Calculated properties

Within PBEsol+D3(BJ), a magnesium-for-palladium substitution in B20 AlPd (dopant: Mg, 12.5%) is found to have a N(E) within ~0.4 eV of EF of 0.204 states/eV per atom.

Within rVV10, a phosphorus-for-selenium substitution in monoclinic CrTa₂S₅Se (Cm) (1 out of 4) (remark: doubtful) is found to have a N(E) within ~0.4 eV of EF of 0.418 states/eV per atom, a DOS spin polarization near EF of -33.00 %, a total magnetization of the cell of 2.992 μB and a largest atomic spin magnetic moment of 1.871 μB.

A lead-for-molybdenum substitution in tetragonal Mo₂Ta₃ (I4/mmm) (1 out of 10) was studied in HSE12, where its N(E) within ~0.4 eV of EF equals 0.490 states/eV per atom.

MgCo6P4 (P-6m2) was studied in r2SCAN-L, where its N(E) within ~0.4 eV of EF equals 0.582 states/eV per atom.

Within r2SCAN+SOC, an antimony-for-silicon substitution in hexagonal Ti₂WC₂Si (P6₃/mmc) (1 out of 8) is found to have a N(E) within ~0.4 eV of EF of 0.447 states/eV per atom.

A sulfur-for-selenium substitution (site 5 of 5) in trigonal Pt₄SnSe₁₀ (P3̄m1) (dopant: S, 10%) was studied in HSE06+D3(BJ), where its N(E) within ~0.4 eV of EF equals 0.129 states/eV per atom.

A neutral Sb-on-Co antisite in Co4SnSb12 (Im-3) (34-atom cell) was studied in DFT (r2SCAN), where its N(E) within ~0.4 eV of EF equals 0.390 states/eV per atom.

Co substituting for Rh in LaRhSn2 (R-3m) (1 in 8) was studied in r2SCAN+rVV10, where its N(E) within ~0.4 eV of EF equals 0.531 states/eV per atom.